Computed values

crystal  symmetry  theory  average volume per atom [Å³ per atom]
La2YPd2  P4/mbm  r2SCAN  26.5